AlBiO3 (R-3), -1.2% biaxial strain parallel to (0001) by MACE-MPA-0+D3(BJ) (machine-learned potential) → lowest zone-center optical phonon frequency (negative if imaginary) 100.1 1/cm
AlAsBSb (Pmm2) by DFT (PBEsol) → lowest zone-center optical phonon frequency (negative if imaginary) 74.62 1/cm
Cu2GaO4Sc (P2/m) by DFT (PBE) → lowest zone-center optical phonon frequency (negative if imaginary) 55.11 1/cm, mean electronic dielectric constant ε_∞ 5.981
NbSi4W (P4/mmm) by MACE-MPA-0 (machine-learned potential) → lowest zone-center optical phonon frequency (negative if imaginary) 130.5 1/cm
HfWO5 (Pmn21) by PET-MAD-S 1.6 (machine-learned potential) → lowest zone-center optical phonon frequency (negative if imaginary) -52.30 1/cm
LuSi2TaO8 (I-4m2) by DFT-LDA → lowest zone-center optical phonon frequency (negative if imaginary) 115.3 1/cm, mean electronic dielectric constant ε_∞ 4.210, n_avg (long-wavelength limit, mean over directions) 2.052, optical birefringence (extraordinary minus ordinary) 0.073
gamma-molybdenum monocarbide (P-6m2) by r2SCAN meta-GGA → lowest zone-center optical phonon frequency (negative if imaginary) 513.5 1/cm
TiTa (Cmmm) by DFT (PBEsol) → lowest zone-center optical phonon frequency (negative if imaginary) 14.85 1/cm
O4SiSn (P2) by SevenNet-0+D3(BJ) (machine-learned potential) → lowest zone-center optical phonon frequency (negative if imaginary) 37.85 1/cm
Pt2Si3 (P63/mmc), +1.6% biaxial strain parallel to (0001) by PET-MAD-S 1.6 (machine-learned potential) → lowest zone-center optical phonon frequency (negative if imaginary) 12.91 1/cm
Cd2SeTe (P3m1), +1.5% biaxial strain parallel to (0001) by DFT (PBEsol) → lowest zone-center optical phonon frequency (negative if imaginary) 29.83 1/cm
AlGa5N6 (P31m) by DFT (PBE) → lowest zone-center optical phonon frequency (negative if imaginary) 144.2 1/cm, mean electronic dielectric constant ε_∞ 5.700, n_avg (long-wavelength limit, mean over directions) 2.388, optical birefringence (extraordinary minus ordinary) 0.038
CdPb3Se3Te (Cm), same cell size and shape as Pb3GeTeSe3 by DFT (PBE) → lowest zone-center optical phonon frequency (negative if imaginary) 23.65 1/cm
ClMgNiP (I-4m2) by MACE-MPA-0 (machine-learned potential) → lowest zone-center optical phonon frequency (negative if imaginary) -91.75 1/cm
CdI2-type tin diselenide, 2 GPa by PET-OMat-S+D3(BJ) (machine-learned potential) → lowest zone-center optical phonon frequency (negative if imaginary) 138.8 1/cm
HgTe2Zn (R3m), +2% biaxial strain parallel to (0001) by DFT (PBEsol) → lowest zone-center optical phonon frequency (negative if imaginary) 27.90 1/cm
CuPt-type As2GaIn, +3.6% biaxial strain parallel to (0001) by DFT (PBEsol) → lowest zone-center optical phonon frequency (negative if imaginary) 48.13 1/cm
Ge2Bi2Te5 (Cm) by PET-OMat-S (machine-learned potential) → lowest zone-center optical phonon frequency (negative if imaginary) -70.52 1/cm
CaCd4Sb4Ti (P2/m) by MACE-MPA-0 (machine-learned potential) → lowest zone-center optical phonon frequency (negative if imaginary) 13.64 1/cm
indium monotelluride (InTe), two-dimensional crystal, -2% in-plane biaxial strain by DFT-LDA → lowest zone-center optical phonon frequency (negative if imaginary) 31.44 1/cm
cubic STO, shear strain of +2.25% between the [110] and [001] directions by r2SCAN meta-GGA → lowest zone-center optical phonon frequency (negative if imaginary) -42.15 1/cm
silicon ditelluride (SiTe2) (I-42d) by DFT (PBEsol) → lowest zone-center optical phonon frequency (negative if imaginary) 40.66 1/cm
AlCuSe4Si (I-4), -1.5% biaxial strain parallel to (001) by PET-OMat-S (machine-learned potential) → lowest zone-center optical phonon frequency (negative if imaginary) 73.14 1/cm
La2TiVO6 (P4/mmm) by MACE-MPA-0 (machine-learned potential) → lowest zone-center optical phonon frequency (negative if imaginary) -74.93 1/cm